Computed values

| Crystal | Space group | Case | Method | Result |
|---|---|---|---|---|
| HfNbCS | P-6m2 | Ti substituting for Nb, 1 in 8 | r2SCAN+SOC | electronic DOS in a window of about ±0.4 eV centered on the Fermi energy 0.333 states/eV per atom |
| hexagonal titanium silver carbide Ti₄AgC₃ | P6₃/mmc, #194 | - | HSE06 | electronic DOS in a window of about ±0.4 eV centered on the Fermi energy 0.320 states/eV per atom |
| Mo2Se3Te | Pm | In substituting for Mo (next to 2 Mo, 5 Se and 1 Te), 1 in 8 | HSE06+D3(BJ) | electronic DOS in a window of about ±0.4 eV centered on the Fermi energy 0.165 states/eV per atom |
| tetragonal barium platinum boride BaPt₄B₄ | I4/m, #87 | substitutional gallium on the boron site, on 1 of 12 sublattice sites | r²SCAN | electronic DOS in a window of about ±0.4 eV centered on the Fermi energy 0.249 states/eV per atom |
| MgCo | Fd-3m | - | r2SCAN+rVV10 | electronic DOS in a window of about ±0.4 eV centered on the Fermi energy 0.826 states/eV per atom; spin polarization around the Fermi energy -57.50 %; largest single-site spin moment (m_max) 1.923 μ_B |
| monoclinic Fe₂Ca₂Ge₂N | C2/m, #12 | substitutional oxygen on the nitrogen site, on 1 of 4 sublattice sites | PBEsol | electronic DOS in a window of about ±0.4 eV centered on the Fermi energy 0.560 states/eV per atom; spin polarization around the Fermi energy -4.52 %; net magnetic moment of the simulation cell (spin only) 2.289 μ_B; largest single-site spin moment (m_max) 1.264 μ_B |
| TiV5 | C2/m | Sc substituting for Ti, 1 in 4 | r²SCAN | electronic DOS in a window of about ±0.4 eV centered on the Fermi energy 1.475 states/eV per atom |
| rutile-type RuO₂ | - | substitutional phosphorus on the ruthenium site, P doping level: 12.5% | r²SCAN | electronic DOS in a window of about ±0.4 eV centered on the Fermi energy 0.584 states/eV per atom |
| tetragonal Ba-Mg-Ag compound Ba₃MgAg₂ | P4/mmm, #123 | neutral missing silver atom, 24-site supercell | PBEsol+D3(BJ) | electronic DOS in a window of about ±0.4 eV centered on the Fermi energy 0.941 states/eV per atom |
| HfNb2TiO8 | Pm | Se substituting for O (site 4 of 8), 1 in 16 | r²SCAN | electronic DOS in a window of about ±0.4 eV centered on the Fermi energy 0.179 states/eV per atom |
| orthorhombic iron gallium germanide FeGaGe | Fddd, #70 | - | HSE03 | electronic DOS in a window of about ±0.4 eV centered on the Fermi energy 0.383 states/eV per atom; spin polarization around the Fermi energy -16.04 %; largest single-site spin moment (m_max) 2.643 μ_B |
| Ti6Bi2N | P-3m1 | neutral O interstitial, 27-atom cell | r2SCAN+D3(BJ) | electronic DOS in a window of about ±0.4 eV centered on the Fermi energy 0.936 states/eV per atom |
| Cu3Au-type Ir₃Ti | - | substitutional manganese on the iridium site, on 1 of 24 sublattice sites | BEEF-vdW | electronic DOS in a window of about ±0.4 eV centered on the Fermi energy 0.748 states/eV per atom; spin polarization around the Fermi energy -0.96 %; net magnetic moment of the simulation cell (spin only) 2.74 μ_B; largest single-site spin moment (m_max) 2.896 μ_B |
| MnFe3Co4Ni8 | Pmm2 | Cu substituting for Ni (site 1 of 8), 12.5% Cu | HSE06 | electronic DOS in a window of about ±0.4 eV centered on the Fermi energy 0.278 states/eV per atom; spin polarization around the Fermi energy -32.89 %; net magnetic moment of the simulation cell (spin only) 26.6 μ_B; largest single-site spin moment (m_max) 4.018 μ_B |
| tetragonal Ni-Cu-Al compound Ni₂CuAl₃ | P4/mmm, #123 | substitutional gold on the copper site, on 1 of 4 sublattice sites | HSE06 | electronic DOS in a window of about ±0.4 eV centered on the Fermi energy 0.221 states/eV per atom |
| rhombohedral W-Mo compound WMo₇ | R-3m, #166 | substitutional manganese on the molybdenum site (site 1 of 3), on 1 of 28 sublattice sites | r2SCAN+rVV10 | electronic DOS in a window of about ±0.4 eV centered on the Fermi energy 0.573 states/eV per atom; spin polarization around the Fermi energy 6.77 %; net magnetic moment of the simulation cell (spin only) 3.346 μ_B; largest single-site spin moment (m_max) 3.454 μ_B |
| tetragonal vanadium selenide V₂Se | P4/nmm, #129 | substitutional bromine on the selenium site, on 1 of 8 sublattice sites | r2SCAN+rVV10 | electronic DOS in a window of about ±0.4 eV centered on the Fermi energy 0.770 states/eV per atom |
| tetragonal cobalt palladium sulfide Co₈PdS₈ | I4/mmm, #139 | substitutional nickel on the cobalt site, on 1 of 16 sublattice sites | PBEsol | electronic DOS in a window of about ±0.4 eV centered on the Fermi energy 0.491 states/eV per atom |
| monoclinic Sc₄AsSb₂Bi | P2/m, #10 | neutral missing antimony atom (site 2 of 2), 32-site supercell | TM | electronic DOS in a window of about ±0.4 eV centered on the Fermi energy 0.290 states/eV per atom |
| monoclinic zirconium nitride Zr₈N₇ | C2/m, #12 | substitutional sulfur on the nitrogen site (site 4 of 4), on 1 of 14 sublattice sites | r²SCAN | electronic DOS in a window of about ±0.4 eV centered on the Fermi energy 0.367 states/eV per atom |
| tetragonal lanthanum scandium rhodium silicide LaScRhSi₂ | I-4m2, #119 | substitutional tin on the silicon site, on 1 of 10 sublattice sites | PBEsol | electronic DOS in a window of about ±0.4 eV centered on the Fermi energy 0.424 states/eV per atom |
| tetragonal Mg-Sc-Ir-Ga compound MgScIr₄Ga₂ | P4/mmm, #123 | neutral missing magnesium atom, 32-site supercell | PBEsol | electronic DOS in a window of about ±0.4 eV centered on the Fermi energy 0.340 states/eV per atom |
| CaPt4P2 | P42/mnm | neutral P vacancy, 28-atom cell | v2-sregTM | electronic DOS in a window of about ±0.4 eV centered on the Fermi energy 0.447 states/eV per atom |
| tetragonal Al₂CuIr₂CrZr₂ | P-4m2, #115 | substitutional platinum on the iridium site (site 2 of 2), on 1 of 8 sublattice sites | r²SCAN | electronic DOS in a window of about ±0.4 eV centered on the Fermi energy 0.351 states/eV per atom; spin polarization around the Fermi energy 51.68 %; net magnetic moment of the simulation cell (spin only) 13 μ_B; largest single-site spin moment (m_max) 3.409 μ_B |
| tetragonal Ti-Ag compound Ti₂Ag | I4/mmm, #139 | substitutional antimony on the silver site, on 1 of 9 sublattice sites | PBEsol | electronic DOS in a window of about ±0.4 eV centered on the Fermi energy 0.885 states/eV per atom |
| monoclinic Nb₂Hf₄C₃N₃ | P2/m, #10 | neutral missing hafnium atom (site 2 of 2), 24-site supercell | r2SCAN+D3(BJ) | electronic DOS in a window of about ±0.4 eV centered on the Fermi energy 0.220 states/eV per atom |
| Ge3Si3C4 | C2 | Ga substituting for Si (site 3 of 3), 1 in 15 | GFN1-xTB (tight binding) | electronic DOS in a window of about ±0.4 eV centered on the Fermi energy 0.114 states/eV per atom |
| rhombohedral Ag-Al compound Ag₄Al₃ | R3, #146 | neutral missing silver atom (site 2 of 2), 28-site supercell | HSE06 | electronic DOS in a window of about ±0.4 eV centered on the Fermi energy 0.258 states/eV per atom |
| orthorhombic Ba-Ir-Ag-Sn compound Ba₂Ir₃AgSn₄ | C222, #21 | substitutional aluminum on the tin site (site 1 of 3), on 1 of 12 sublattice sites | PBEsol | electronic DOS in a window of about ±0.4 eV centered on the Fermi energy 0.681 states/eV per atom |
| HfTiSe3Te | Pm | neutral Se vacancy (site 1 of 3), 24-atom cell | HSE06+D3(BJ) | electronic DOS in a window of about ±0.4 eV centered on the Fermi energy 0.344 states/eV per atom |
| rhombohedral La-Rh-Co-Pt compound La₆Rh₂CoPt | R3, #146 | substitutional palladium on the rhodium site (next to 1 Co and 6 La), on 1 of 8 sublattice sites | r²SCAN | electronic DOS in a window of about ±0.4 eV centered on the Fermi energy 0.720 states/eV per atom |
| tetragonal Y-Rh-Au compound YRhAu₂ | P4/mmm, #123 | - | LDA | electronic DOS in a window of about ±0.4 eV centered on the Fermi energy 0.191 states/eV per atom |